Computed values

crystal	symmetry	theory	mean atomic volume [Å³ per atom]
Ru$_{2}$FeB	P6$_{3}$/mmc, No. 194	DFT (r2SCAN)	11.7